Simulation summary

Within DFT (r2SCAN), BaHfN$_2$O$_8$ (C2/m) (remark: doubtful) is found to have an electron effective mass m* of 1.40 mₑ.